We ran r2SCAN+rVV10 on a vacuum-separated ZrO$_2$ (100) slab containing 6 cation planes and constructed from the non-centrosymmetric orthorhombic structure (space group Pca2_1) (polarization along c, 1×2 supercell of 51 Å², unpassivated, 1 La on Zr sites and 1 F on O sites, dopants in the first subsurface cation layer) (remark: not checked against measurements) and found that its La substitution energy, hexagonal La$_2$O$_3$ and HF consumed and monoclinic ZrO$_2$ and H$_2$O produced is -0.765 eV per La and its change in vacuum-level offset upon doping (face nearer the dopants minus far face) is 0.55 eV.

We ran one-shot HSE06 on r2SCAN+rVV10 orbitals and geometries on a free-standing (-111) slab of monoclinic (P21/c) Hf$_{0.5}$Zr$_{0.5}$O$_2$ with 6 cation layers (Hf and Zr planes in alternation, 2×1 cell, bare slab, 2 La substituted for Hf and 1 O vacancy per 88 Å² cell, dopants at mid-thickness) (remark: not checked against measurements) and found that its energy to incorporate lanthanum from hexagonal La$_2$O$_3$ while expelling monoclinic HfO$_2$ is 1.060 eV per La.